According to PBEsol, an intermetallic Ti5NbZn6(001) slab (space group Immm, #71) (17.8 Å thick film) has a mean distance to the nearest neighbour of 2.717 Å, a distance between the film's outermost nuclei of 15.80 Å and a shortest distance between two atoms of 2.694 Å.